First-principles data

| Formula | Space group | System | Method | Remark | Result |
|---|---|---|---|---|---|
| ordered Ge<sub>0.5</sub>Si<sub>0.5</sub>C | R3m, No. 160 | - | DFT-PBEsol | doubtful: the gap is so narrow that the bands may be inverted | electron band mass 0.29 m0 |
| PdCuSn2 | P-3m1 | - | DFT-r2SCAN | - | atomic volume 19.3 A^3/atom |
| cubic K<sub>3</sub>Bi | - | - | HSE06@PBE | - | calculated band gap 0.74 eV |
| gamma-TiCu | - | P = 3 GPa | DFT-PBE | - | mean density of states in a window of roughly ±0.2 eV centred on E<sub>F</sub> 0.586 states/eV per atom; average v<sub>F</sub> 3.882 10⁵ m/s |